Simulation summary

formula	symmetry	theory	formation enthalpy [eV atom⁻¹]
Tc3Rh	P63/mmc	DFT (r2SCAN)	-0.18